One impact of a neutral 15 eV He atom on pristine tungsten (100) surface (incidence ⊥ surface, top-layer W 1.45 Å off the incident axis, another W 1.35 Å off it at depth 1.5 Å, slab T = 0 K, depth from the top host atom (+ below, − above)) was studied in r²SCAN molecular dynamics (remark: one trajectory, not a mean), where its depth of the projectile at t = 0.5 fs equals -3.17 Å, its depth of the projectile at t = 2.9 fs equals -2.52 Å, its depth of the projectile at t = 5.3 fs equals -1.87 Å, its depth of the projectile at t = 7.8 fs equals -1.22 Å, its depth of the projectile at t = 10.4 fs equals -0.58 Å and its depth of the projectile at t = 13.2 fs equals 0.06 Å.
One impact of a neutral 42 eV Ar atom on graphite cut parallel to the (0001) plane (incident along the normal, aimed at a point 0.1 Å from the highest C atom, on a line that passes 0.10 Å from C at the top and 1.36 Å from C at the top, slab at 0 K, depths below the host's highest atom, negative above it) was studied in r²SCAN molecular dynamics (remark: one trajectory, not a mean), where its depth of the projectile at t = 59 fs equals -0.35 Å, its depth of the projectile at t = 74.6 fs equals -1.00 Å, its depth of the projectile at t = 84.2 fs equals -1.62 Å and its depth of the projectile at t = 94.1 fs equals -2.27 Å.